DFT results

Crystal  Space group  Case  Method  Remark  Result
tetragonal AsTa  I4_1md  freestanding 0.69-nm-thick (100)-oriented thin film, 4 atomic layers, 300 K, current along [001]  RPBE on rescaled r2SCAN geometries  not checked against measurements; very sensitive to the Fermi level  Sharvin conductance per unit width 0.875 G₀/nm; ballistic conductance per unit cross-sectional area 0.0974 ×10¹⁵ S/m²; ballistic conductance per area normalized to the bulk value 5.09; relative conductivity σ/σ_bulk (constant-τ approximation, same τ for both) 3.07
tetragonal Al2Cu  I4/mcm  freestanding 1.84-nm-thick (110)-oriented thin film, 17 atomic layers, both faces Al-terminated and cut 1.35 Å above the next Al layer, with 4.9 O atoms/nm² adsorbed in an ordered layer on the top face, 300 K, current along [1-1-1]  r2SCAN  not checked against measurements  ballistic conductance per unit width for a Fermi level shift of -0.2 eV 13.7 G₀/nm; ballistic conductance per unit width for a Fermi level shift of -0.1 eV 13.4 G₀/nm; ballistic conductance per unit width for a Fermi level shift of +0.1 eV 13.6 G₀/nm; ballistic conductance per unit width for a Fermi level shift of +0.2 eV 13.8 G₀/nm
orthorhombic SiTi  Pnma  freestanding 1.3-nm-thick (100)-oriented thin film, 16 atomic layers, both faces Ti-terminated and cut 0.86 Å above the next Si layer, 300 K, current along [001]  PBEsol on rescaled r2SCAN geometries  not checked against measurements; very sensitive to the Fermi level  Sharvin conductance per unit width 3.52 G₀/nm; ballistic conductance per unit cross-sectional area 0.211 ×10¹⁵ S/m²; ballistic conductance per area normalized to the bulk value 0.858; relative conductivity σ/σ_bulk (constant-τ approximation, same τ for both) 0.484
orthorhombic NiSi  Pnma  freestanding 0.5-nm-thick (010)-oriented thin film, 3 atomic layers, 300 K, current along [001]  PBEsol on rescaled r2SCAN geometries  not checked against measurements  ballistic conductance per unit width for a Fermi level shift of -0.2 eV 4.09 G₀/nm; ballistic conductance per unit width for a Fermi level shift of -0.1 eV 4.13 G₀/nm; ballistic conductance per unit width for a Fermi level shift of +0.1 eV 5.22 G₀/nm; ballistic conductance per unit width for a Fermi level shift of +0.2 eV 5.67 G₀/nm
cubic NiSi2  Fm-3m  freestanding 0.72-nm-thick (100)-oriented thin film, 5 atomic layers, both faces Si-terminated, 300 K, current along [001]  PBEsol on rescaled r2SCAN geometries  not checked against measurements  ballistic conductance per unit width for a Fermi level shift of -0.2 eV 9.97 G₀/nm; ballistic conductance per unit width for a Fermi level shift of -0.1 eV 9.95 G₀/nm; ballistic conductance per unit width for a Fermi level shift of +0.1 eV 9.65 G₀/nm; ballistic conductance per unit width for a Fermi level shift of +0.2 eV 9.62 G₀/nm
cubic CoSi  P2_13  freestanding 1.75-nm-thick (100)-oriented thin film, 32 atomic layers, both faces Co/Si-terminated and cut 0.87 Å above the next Co/Si layer, 300 K, current along the less conductive in-plane <100> axis  RPBE on rescaled r2SCAN geometries  not checked against measurements; functionals differ widely on its moments  Sharvin conductance per unit width 4.14 G₀/nm; ballistic conductance per unit cross-sectional area 0.180 ×10¹⁵ S/m²; ballistic conductance per area normalized to the bulk value 2.39; relative conductivity σ/σ_bulk (constant-τ approximation, same τ for both) 2.03; G↑/(G↑ + G↓) in the ballistic limit (↑ = majority spin) 60 %
hexagonal MoP  P-6m2  freestanding 0.84-nm-thick (10-10)-oriented thin film, 6 atomic layers, unlike faces with the top one P-terminated, with 9.7 N atoms/nm² adsorbed in an ordered layer on the top face, 300 K, current along [1-210]  PBEsol + non-self-consistent spin-orbit coupling on rescaled r2SCAN geometries  not checked against measurements  Sharvin conductance per unit width 5.52 G₀/nm; ballistic conductance per unit cross-sectional area 0.512 ×10¹⁵ S/m²; ballistic conductance per area normalized to the bulk value 0.816; relative conductivity σ/σ_bulk (constant-τ approximation, same τ for both) 0.651; ballistic conductance normalized to the clean-film value in the same crystallographic direction 0.699
cubic Co  Fm-3m  freestanding 1.8-nm-thick (111)-oriented thin film, 9 atomic layers, 300 K, current along [10-1]  PBEsol  not checked against measurements; a lower magnetic state may have been missed  Sharvin conductance per unit width 30.5 G₀/nm; ballistic conductance per unit cross-sectional area 1.31 ×10¹⁵ S/m²; ballistic conductance per area normalized to the bulk value 0.790; relative conductivity σ/σ_bulk (constant-τ approximation, same τ for both) 0.786; G↑/(G↑ + G↓) in the ballistic limit (↑ = majority spin) 40 %
hexagonal Pd2Si  P-62m  freestanding 0.65-nm-thick (11-20)-oriented thin film, 10 atomic layers, unlike faces with the top one Pd-terminated and cut 0.44 Å above the next Pd layer, 300 K, current along [1-100]  PBEsol + non-self-consistent spin-orbit coupling on rescaled r2SCAN geometries  not checked against measurements  Sharvin conductance per unit width 3.59 G₀/nm; ballistic conductance per unit cross-sectional area 0.432 ×10¹⁵ S/m²; ballistic conductance per area normalized to the bulk value 1.26; relative conductivity σ/σ_bulk (constant-τ approximation, same τ for both) 0.819
Mo  Im-3m  free-standing 0.63 nm thick (100) film, 4 atomic layers, with 10.1 F atoms/nm² adsorbed in an ordered layer on the top face, 300 K, current along [001]  r2SCAN  not checked against measurements  Sharvin conductance per unit width 6.84 G₀/nm; ballistic conductance per unit cross-sectional area 0.840 ×10¹⁵ S/m²; ballistic conductance per area normalized to the bulk value 0.683; relative conductivity σ/σ_bulk (constant-τ approximation, same τ for both) 0.433
cubic AlIr  Pm-3m  freestanding 1.06-nm-thick (110)-oriented thin film, 5 atomic layers, with 7.9 N atoms/nm² adsorbed in an ordered layer on the top face, 300 K, current along [001]  RPBE on rescaled r2SCAN geometries  not checked against measurements  Sharvin conductance per unit width 8.54 G₀/nm; ballistic conductance per unit cross-sectional area 0.617 ×10¹⁵ S/m²; ballistic conductance per area normalized to the bulk value 1.79; relative conductivity σ/σ_bulk (constant-τ approximation, same τ for both) 1.63; ballistic conductance normalized to the clean-film value in the same crystallographic direction 0.795
TiSi2  Fddd  free-standing 2.98 nm thick (001) film, with a the shortest axis and c the longest, 14 atomic layers, 300 K, current along [1-10]  r2SCAN  not checked against measurements  ballistic conductance per unit width for a Fermi level shift of -0.2 eV 20.9 G₀/nm; ballistic conductance per unit width for a Fermi level shift of -0.1 eV 19.6 G₀/nm; ballistic conductance per unit width for a Fermi level shift of +0.1 eV 18.2 G₀/nm; ballistic conductance per unit width for a Fermi level shift of +0.2 eV 19.4 G₀/nm